Computed values

At the PBEsol ΔSCF on r2SCAN geometries level, a nearest-neighbor Al_Zn–Al_Ga pair in InGaZnO₄ (P2/m) (Ga and Zn ordered in rows, charge +1, atom: O with 2 Al at 1.80 to 1.83 Å and 1 Zn at 2.03 Å, 1.8 Å from the defect) (remark: such values missed their lab check) shows an O 1s binding energy shift with respect to the corresponding site in the pristine bulk of 0.57 eV and an O 1s core-level binding energy shift relative to the average over O sites in the perfect crystal of 0.66 eV.